{"formula": "Be2ZnAs2", "sg": "P-4m2", "xc": "r2SCAN", "net spin moment [μB per atom]": 0.0}